compound, symmetry, system, functional, remark, result
single Cr atom on free-standing graphene with a six-atom vacancy (one ring removed) whose 6 edge atoms are each terminated by one F, -, -, RPBE on r2SCAN+rVV10 geometries, the same calculation in r2SCAN+rVV10 missed its lab check, energy relative to the free atom (at the transition state for passing through) 0.51 eV; energy relative to an adatom on the pristine sheet (at the transition state for passing through) 0.46 eV
amorphous Al2O3 with 7.2 OH/nm², -, "reaction Mo(MeCp)(CO)2(NO) → Mo(MeCp)(CO)(NO)* + CO (Mo(MeCp)(CO)2(NO) = dicarbonyl(methylcyclopentadienyl)(nitrosyl)molybdenum) at a full inhibitor layer of acetic acid (bound by AcOH + OH* → C2H3O2* + H2O; 5.4 per nm²), less one molecule per cell,, 1.11 nm² surface unit cell, gas-phase pressure of 10 Pa", transition-state theory on HSE06-D3(BJ)//r2SCAN+rVV10, not checked against measurements; one patch of a glass that a learned potential made; the reference layer relaxed to a lower form; the slab has a lower form; with estimated vibrations, "log10 of the net rate per site in s⁻¹, ignoring competing reactions (150 °C) -30.3; log10 of the net rate per site in s⁻¹, ignoring competing reactions (250 °C) -25.0; log10 of the net rate per site in s⁻¹, ignoring competing reactions (350 °C) -21.4"
Hf single atom + V_Se(top) in free-standing InSe monolayer, -, -, RPBE on r2SCAN+rVV10 geometries, "the same calculation in r2SCAN+rVV10 missed its lab check; may not be converged; the atom pulls one of the sheet's from its place; the highest hop lies on one face, not in the crossing", energy relative to the free atom (at the transition state for passing through) -3.42 eV; energy relative to an adatom on the pristine sheet (at the transition state for passing through) 0.81 eV
a shorted capacitor of wurtzite Al0.67Sc0.33N (0001) between Al(111) electrodes, -, "16 cation planes thick, ordered alloy with zigzag chains of the rarer cation, fcc Al strained to fit the film, abrupt single-domain model", TASK on r2SCAN+rVV10 geometries, the same calculation in r2SCAN+rVV10 missed its lab check; an electrode reconstructed; includes any change in the interface's bonding, change in the electron barrier on polarization switching (pointing away from the electrode minus toward it) -0.25 eV
α-quartz GeO2, P3121, "F on O's site next to interstitial H, in its lowest form at each charge", HSE06 hybrid DFT, the pair may not be bound; it may have changed its form; not checked against measurements, transition level above the valence band top at +2% biaxial strain in the (001) plane (+2/0) 3.356 eV
bare Mo(110), -, "dicarbonyl(methylcyclopentadienyl)(nitrosyl)molybdenum adsorbed on a full inhibitor layer of bis(dimethylamino)dimethylsilane (bound by SiMe2(NMe2)2 → SiC6H17N2* + ½ H2; 2.0 per nm²), less one molecule per cell,, 1.54 nm² cell", optB88-vdW//r2SCAN+rVV10, not checked against measurements; the adsorbed molecule has taken so much charge that it has all but reacted, molecular adsorption energy (negative if bound) -5.92 eV
an isolated pair of neutral Ne and Y atoms, -, "lowest electronic state found, relative to the separate atoms", scalar-relativistic CCSD(T), not checked against measurements, interaction energy (1.5 Å apart) 9.379 eV; interaction energy (1.6 Å apart) 6.192 eV; interaction energy (1.8 Å apart) 2.734 eV; interaction energy (2 Å apart) 1.299 eV; interaction energy (2.2 Å apart) 0.756 eV; interaction energy (2.4 Å apart) 0.450 eV
the second transition state in the aqueous cleavage of the Ge-O bond of Ge(OH)2F-OSiH3 (a cluster model of SiGe's oxide) by HCl, -, "3 further explicit waters, etchant at 1 mol/L, its parts already together, associative path; at this point: H transfer", B3LYP-D4/C-PCM, -, Ge-O distance (bond to the leaving group) 1.955 Å; magnitude of the imaginary frequency 417 cm-1